DFT results

Formula & Symmetry & System & Functional & Remark & ⁹¹Zr isotropic hyperfine coupling constant [MHz] \\
\hline
m-zirconium(IV) oxide & - & complex formed by N on the O site and Ca on the Zr site (N$_{\mathrm{O}}$–Ca$_{\mathrm{Zr}}$), charge +2, spin 1/2, on the O site with 3 Zr at a mean 2.09 Å, about C1 symmetry, nucleus: Zr with 7 O at 2.04 to 2.49 Å, 3.41 Å from the atom with the most spin & r2SCAN on HSE06 geometries & the isotropic part is numerically unsure by about 3 MHz; the isotropic part lacks core polarization; in a test radical the isotropic part was over 25% off the all-electron value & -7.14 \\
ordered Hf$_{0.5}$Zr$_{0.5}$O$_2$ & Pc, monoclinic & complex formed by Sc on the Hf site and F on the O site (Sc$_{\mathrm{Hf}}$–F$_{\mathrm{O}}$), polar orthorhombic phase, Hf and Zr in alternate (001) planes, charge +1, spin 1/2, on the O site with 2 Hf and 1 Zr at a mean 2.11 Å, about C1 symmetry, nucleus: Zr with 7 O at 2.09 to 2.24 Å, 2.16 Å from the atom with the most spin & HSE06 & a lower, rearranged state exists; the isotropic part is numerically unsure by about 3 MHz; the isotropic part lacks core polarization & 12.6 \\